{"compound": "monoclinic Ca2PtZn", "space_group": "#11", "method": "r²SCAN", "elastic stiffness C44 [GPa]": 24.2, "elastic stiffness C55 [GPa]": 21.5, "elastic stiffness C66 [GPa]": 25.7, "elastic stiffness C15 [GPa]": 1.1, "elastic stiffness C25 [GPa]": 0.0, "elastic stiffness C35 [GPa]": -7.5}
{"compound": "CaPd2Ag", "space_group": "P4/mmm", "method": "r²SCAN", "elastic stiffness C11 [GPa]": 136, "elastic stiffness C12 [GPa]": 70.1, "elastic stiffness C13 [GPa]": 81.8, "elastic stiffness C33 [GPa]": 136, "elastic stiffness C44 [GPa]": 55.8, "elastic stiffness C66 [GPa]": 47.7}
{"compound": "C17H13AgClN3O4S", "space_group": "P-1", "method": "r2SCAN+rVV10", "elastic stiffness C24 [GPa]": 0.0, "elastic stiffness C25 [GPa]": -0.8, "elastic stiffness C26 [GPa]": -4.7, "elastic stiffness C34 [GPa]": 15.8, "elastic stiffness C35 [GPa]": -29.2, "elastic stiffness C36 [GPa]": -6.1}
{"compound": "triclinic C6H20Br2N2O2", "space_group": "#2", "method": "r2SCAN+rVV10", "elastic stiffness C11 [GPa]": 25.2, "elastic stiffness C12 [GPa]": 13.6, "elastic stiffness C13 [GPa]": 11.0, "elastic stiffness C22 [GPa]": 31.9, "elastic stiffness C23 [GPa]": 7.8, "elastic stiffness C33 [GPa]": 30.1}